{"formula": "wurtzite Al0.75Sc0.25N containing 16.7 at.% yttrium relative to total cations", "case": "(0001) film, -3% biaxial strain, one Al28Sc12Y8N48 SQS, single-domain", "xc": "DFT (LDA)", "remark": "the same calculation in r2SCAN+rVV10 missed its lab check", "out-of-plane d33,f of a substrate-clamped film [pm/V]": 8.40}
{"formula": "amorphous In-Ga-Zn-O (In:Ga:Zn = 2:1:1)", "case": "In atom (bonded to 6 O at 2.10 to 2.60 Å), pristine, quenched model 7", "xc": "r²SCAN with semicore states", "remark": "such values missed their lab check, which had only other elements; a learned potential made the glass", "C_Q(¹¹⁵In) [MHz]": 153}
{"formula": "amorphous In-Ga-Zn-O (In:Ga:Zn = 1:2:1)", "case": "Ga atom (bonded to 4 O at 1.81 to 1.89 Å) (the 3rd highest in coupling of 3 such), pristine, quenched model 4", "xc": "r²SCAN with semicore states", "remark": "such values missed their lab check; a learned potential made the glass", "⁷¹Ga NMR quadrupolar coupling parameter C_Q [MHz]": -16.1}
{"formula": "TiN (100), bare", "case": "reaction MoCp2H2 → MoH2(C5H5)* + C5H5* (MoCp2H2 = bis(cyclopentadienyl)dihydridomolybdenum), supercell area of 1.16 nm²", "xc": "r²SCAN+rVV10", "remark": "crowded by its periodic images", "net Bader charge of the reacting Ti atom at the TS [e]": 1.87, "net Bader charge of the reacting N atom at the TS [e]": -1.75, "net Bader charge of the reacting Mo atom at the TS [e]": 1.13}
{"formula": "SiO2(101) (α-cristobalite, single SiOH: 4.9 nm⁻²)", "case": "N atom (in C4H11NSi; bonded to 2 C and Si; accepting an H bond from O) of the adsorbed product of the step O-SiMe2(NMe2)* + H → O-SiMe(NMe2)(CH2)* + H2 (earlier: SiMe2(NMe2)2 binds at O-H and loses NMe2 as HNMe2), adsorbed at an areal density of 0.61/nm²", "xc": "r²SCAN on r²SCAN+rVV10 geometries", "remark": "the product may have lower forms", "ground-state q_Bader(N) [e]": -1.51, "Bader charge of N with the core hole (hole charge included) [e]": -1.32, "gain in QTAIM electron population of the adsorbate due to the core hole (exaggerates the charge transfer)": 0.13}
{"formula": "4H-SiC", "sg": "P63mc", "case": "Si self-interstitial (Si_i), spin state with total moment 0 μB for defect charge +4 and 1 μB for defect charge +3, metastable form of the defect at charge +4", "xc": "DFT-HSE06", "remark": "one charge is never the lowest (negative U); an unsure charge correction", "ε(+4/+3) − Ev [eV]": 0.04, "Ec − ε(+4/+3) [eV]": 3.10}
{"formula": "N_i (intralayer) in free-standing monolayer 2H-MoSe2", "xc": "r²SCAN+rVV10", "remark": "the same atoms are lower as another defect; not checked against measurements", "binding energy of the free neutral atom to the sheet (positive if bound) [eV]": 1.91}
{"formula": "Si", "case": "B interstitial defect (B_i), charge 0, spin 1/2, about Cs symmetry, nucleus: Si with 1 B at 2.02 Å and 3 Si at 2.35 to 2.38 Å, 2.02 Å from the atom with the most spin", "xc": "DD-PBE0 on HSE06 geometries", "remark": "this charge is never the stable one", "local spin population from Voronoi analysis [electrons]": 0.014}
{"formula": "CH3C(C)CH3(a) → CH3C(C)CH2(a) + H(a) on the Ru(10-11) facet", "xc": "harmonic transition-state theory on RPBE//rev-vdW-DF2", "decadic logarithm of the forward rate coefficient in s⁻¹ at 200 °C": 8.9, "decadic logarithm of the forward rate coefficient in s⁻¹ at 300 °C": 9.5, "decadic logarithm of the forward rate coefficient in s⁻¹ at 400 °C": 10.0, "log10 of the reverse rate coefficient in s⁻¹ per surface site at 300 °C, for unit coverages of the reacting species": 7.3}
{"formula": "gas-phase dissociative ionization e⁻ + BH(NMe3) → B(NMe3)⁺ + H + 2 e⁻", "xc": "ωB97M-V//ωB97X-D3(BJ)", "remark": "not checked against measurements; a ground state's spin is unsure", "thermochemical onset at 0 K [eV]": 8.74}
{"formula": "rough surface formed by placing 0.75 ML of RhAl atoms on randomly chosen lattice sites atop CsCl-structure RhAl(110)", "case": "arithmetic mean, n = 2 samples, simulation cell 100 Å² in area", "xc": "r²SCAN + Boltzmann transport", "remark": "this method missed its lab check on pure metals; a wider cell would probably scatter more", "diffuse scattering fraction 1 - p (0 for specular scattering)": 0.601, "surface-scattering contribution to the resistivity–thickness product per surface, thick-film limit, averaged over current directions [μΩ cm nm]": 17.01, "(ρ_film − ρ0)·t/2 for a thick film with two identical surfaces, j ∥ [001] [μΩ cm nm]": 21.76, "(ρ_film − ρ0)·t/2 for a thick film with two identical surfaces, j ∥ [1-10] [μΩ cm nm]": 12.28}
{"formula": "HfN", "sg": "Fm-3m", "case": "neutral Hf vacancy, rich limits set by the pure elements or spontaneous vacancies, ignoring other compounds", "xc": "DFT-r2SCAN", "remark": "not checked against measurements", "E_f (Hf-rich) [eV]": 0.89, "E_f (N-rich) [eV]": 0.00}
{"formula": "θ-Al2O3", "sg": "C2/m", "case": "Al vacancy (VAl), charge -2, spin 1/2, on the Al site with 4 O at a mean 1.77 Å, about Cs symmetry, nucleus: O with 4 Al at 1.80 to 2.07 Å, 2.62 Å from the atom with the most spin, mean of 2 alike", "xc": "DFT-HSE06", "isotropic hyperfine parameter a for ¹⁷O [MHz]": -7.03, "b(¹⁷O) in A∥ = a + 2b [MHz]": -5.82, "CQ(¹⁷O) [MHz]": -0.95, "nuclear quadrupole coupling asymmetry η": 0.65, "local spin population from Voronoi analysis [electrons]": 0.030, "site-projected net spin of s character (PAW sphere) [electrons]": 0.001}
{"formula": "RuCp2 adsorbed on a free monolayer of MoS2", "case": "non-dissociative adsorption, θ = 0.72 nm⁻²", "xc": "ωB97M-V//r²SCAN+rVV10", "remark": "not checked against measurements", "adsorption energy (negative if bound) [eV]": -0.57}
{"formula": "H3PO4 attack on cyclic Si(OH)2O(SiH2O) (a molecular model of strained SiO2) in aqueous solution with cleavage of the Si–O bond at Si(OH)2-O", "case": "3 additional explicit water molecules, 1 M etchant, associative mechanism", "xc": "ωB97M-V/C-PCM//B3LYP-D4", "remark": "this method missed its lab check", "maximum Gibbs energy rise from the reactants or any minimum to a later transition state at 25 °C [kJ mol⁻¹]": 29.6, "base-10 logarithm of the per-bond Eyring rate in s⁻¹ at 25 °C and an etchant concentration of 1 mol L⁻¹": 7.6}
{"formula": "amorphous InGaZnO4", "case": "O atom (bonded to 1 In, 2 Ga and 1 Zn; 3.07 Å from the defect) at an O vacancy holding one H (charge +1; as H on metal; the missing O was bonded to 1 In, 2 Ga and 1 Zn; nearest metals Zn at 2.0 Å, Ga at 2.2 Å, In at 2.3 Å, Zn at 3.3 Å and Ga at 3.4 Å)", "xc": "DFT-r2SCAN", "remark": "not checked against measurements; a learned potential made the glass; includes a lasting rearrangement of the glass; without the cell's charged background, about 0.2 eV higher per unit of positive charge; with the core hole its sign may differ", "initial-state oxygen 1s core-electron binding energy minus its mean value in the film without defects [eV]": -0.03, "O 1s BE shift (initial state only, same atom, defective minus pristine) [eV]": 0.23}